Calculated properties

Q: What does transition-state theory on r2SCAN+rVV10 give for the reaction Hf(NO3)4 → Hf(NO3)3* + NO3* at a full inhibitor layer of aniline (bound by aniline + OH* → C6H6N* + H2O; 4.2 per nm²) on OH-terminated amorphous HfO2 (6.7 OH nm⁻²) (A = 1.19 nm², P = 10 Pa) (remark: not checked against measurements; a higher saddle may lie on the way; from a constrained structure, not a true saddle; one patch of a glass that a learned potential made; with estimated vibrations)?
A: The log₁₀ of the Arrhenius prefactor for the surface reaction starting from the adsorbed state, in s⁻¹, at 250 °C is 10.8 and the log10 of the first-order rate constant for reaction of the adsorbed species, in s⁻¹, at 250 °C is -12.0.